{"formula": "Au2Ag6Sb", "sg": "Immm", "xc": "DFT (LDA)", "remark": "doubtful: it includes the strain energy of another functional's geometry", "formation energy per atom [eV/atom]": 0.0}
{"formula": "BaSrZrTaO6", "sg": "P42/mmc, no. 131", "xc": "r2SCAN+D3(BJ)-ATM", "formation energy per atom [eV/atom]": -3.4}
{"formula": "Pb3SnSe3Te", "sg": "Amm2", "xc": "DFT-PBEsol", "formation energy per atom [eV/atom]": -0.5}
{"formula": "TaRe3S4Te4", "sg": "Pm, no. 6", "xc": "r2SCAN+D3(BJ)", "formation energy per atom [eV/atom]": -0.4}
{"formula": "MgCdCo2Te4", "sg": "I-4m2", "xc": "BEEF-vdW", "remark": "doubtful: it includes the strain energy of another functional's geometry", "formation energy per atom [eV/atom]": -0.1}
{"formula": "TaNi4", "sg": "R-3m", "xc": "DFT-HSE06", "remark": "doubtful", "formation energy per atom [eV/atom]": 0.2}
{"formula": "Cu2CdGeTe4", "sg": "I-4", "xc": "MS-B86bl", "remark": "doubtful: it includes the strain energy of another functional's geometry", "formation energy per atom [eV/atom]": -0.2}
{"formula": "GaScO3", "sg": "Cmcm", "xc": "DFT-r2SCAN", "remark": "doubtful: it includes the strain energy of another functional's geometry", "formation energy per atom [eV/atom]": -2.9}